First-principles data

Task: estimate the rVV10 result for ordered ZrS₀.₅Se₀.₅Te (space group P3m1) (pressurized to 0.5 GPa).
Answer: density of electronic states g(E) within roughly 0.2 eV on either side of the Fermi level 0.244 states/eV per atom